Simulation summary

compound  system  theory  remark  transition level above valence band of GaN (+1/-1) [eV]
an O vacancy with added H near the interface of Al2O3 on GaN(0001)  1.1 Å into the amorphous Al2O3 from interface 1, the Ga face, (0001), of GaN against Al2O3  hybrid DFT (HSE06)  one site in one model; one charge is only metastable; includes a wider rearrangement of the stack; its depth differs with its charge; this method missed its lab check  3.36